Simulation summary

fcc Cu(110) on a 1T-PtTe2(0001) substrate
functional: r2SCAN+rVV10
interfacial work of separation: 1.49 J m-2
shortest interatomic distance across the interface: 2.60 angstrom
contact potential difference Φ(Cu) − Φ(PtTe2): 0.06 eV